Simulation summary

Task: estimate the r2SCAN+SOC result for NiAg5In4 in C2/m (+2.4% biaxial strain in the (001) plane, other dimensions held).
Answer: DOS within ~0.2 eV of EF 0.426 states/eV per atom

Task: estimate the DFT (PBEsol) result for ZrSc2Ti3Sn3 in Amm2.
Answer: average volume per atom 20.5 Å³/atom